Simulation summary

crystal, space group, case, functional, remark, result
α-quartz SiO2(0001) with 9.7 geminal silanols per nm², -, "etch step (*O)2SiF2 + HCOOH(g) → (*O)SiF2(OCHO) + *OH (HCOOH breaking the Si-O back bond), 1.44 nm² cell", transition-state theory on ωB97M-V//r²SCAN+rVV10 with a CCSD(T) cluster correction, r2SCAN+rVV10 missed its lab check on barriers, "log10 r (r in s⁻¹ per free site) from the gas phase at 1 Torr, 25 °C -21.9; log10 r (r in s⁻¹ per free site) from the gas phase at 1 Torr, 250 °C -12.8; log10 r (r in s⁻¹ per free site) from the gas phase at 1 Torr, 600 °C -7.8; log10 of the surface reaction rate constant in s⁻¹ at 25 °C, from the adsorbed state -20.5; log10 of the surface reaction rate constant in s⁻¹ at 250 °C, from the adsorbed state -6.9; log10 of the surface reaction rate constant in s⁻¹ at 600 °C, from the adsorbed state 0.4"
amorphous InGaZnO4 of low density (4.75 g/cm³), -, "O atom (bonded to 1 Ga and 2 Zn; 3.97 Å from the defect) at interstitial H (charge +1; as a hydroxyl; nearest metals Ga at 2.4 Å, Zn at 2.6 Å, Ga at 3.2 Å, In at 3.2 Å and Ga at 3.4 Å)", DFT (r2SCAN), "not checked against measurements; a learned potential made the glass; includes a lasting rearrangement of the glass; without the cell's charged background, about 0.2 eV higher per unit of positive charge; with the core hole its sign may differ", initial-state oxygen 1s core-electron binding energy minus its mean value in the film without defects -0.27 eV; initial-state O 1s core-level binding energy shift relative to the same atom in the defect-free structure 0.10 eV
beta-Ga2O3, -, argon in an interstitial position, hybrid DFT (HSE06), the carriers may be the host's own; a lower state may be missing; the guest may have taken a host atom's site; this method missed its lab check, q_max (stable charge states) 2 e
the gas-phase reaction TiCl3(O2CH) → TiHCl3 + CO2, -, -, PBE0-D3(BJ), not checked against measurements, ΔH_rxn at 298 K 130.8 kJ/mol; ΔS of reaction at T = 298 K and p = 1 bar 146 J/(mol K)
tetragonal CuAl2, No. 140, cobalt substituting for copper, RPBE + defect scattering theory, not checked against measurements, orientationally averaged specific residual resistivity (dilute limit) 2.93 μΩ cm per at.%
"hydroxylated α-Al2O3(0001), with 15.3 bridging OH per nm²", -, "reaction O-H* + WCl5 → O-WCl4* + HCl (first ligand exchange), 1.37 nm² cell", rev-vdW-DF2//r²SCAN+rVV10, not checked against measurements, "energy of adsorption before reaction, with negative values for bound states -1.39 eV; overall reaction energy, from separated reactants to separated products -1.13 eV"
gallium dangling bond back-bonded to three nitrogen atoms near the interface of SiO2 on polar GaN faces, -, "0.7 Å into the GaN from interface 1, the Ga face, (0001), of GaN against SiO2, total charge +1, reaction: Ga-H + H on an anion → bare Ga + H2", r²SCAN + transition-state theory with a kT/h prefactor, one path at one site in one model; not checked against measurements, "decadic logarithm of the forward rate constant in 1/s, corrected for zero-point energy, at 125 °C 7.9; decadic logarithm of the forward rate constant in 1/s, corrected for zero-point energy, at 400 °C 10.2"
Mn (single atom) / free-standing pristine 1L InSe, -, at the transition state for passing through, r²SCAN+rVV10, the top is a crossing of two electronic states, normal distance to the central plane of the 2D layer 1.42 Å; q_Bader(Mn) 0.68 e; distance of closest approach between Mn and Se atoms 2.44 Å; distance of closest approach between Mn and In atoms 2.57 Å; deformation energy of the sheet 2.15 eV